Simulation summary

Within r²SCAN+rVV10, Bi<sub>2</sub>OF<sub>4</sub>(0001) surface (space group R-3m) is found to have an E<sub>surf</sub> of 0.23 J m⁻².

The (102) surface of Mg6GeSb (space group P4/nmm) was studied in r²SCAN+rVV10, where its E<sub>surf</sub> equals 0.73 J m⁻².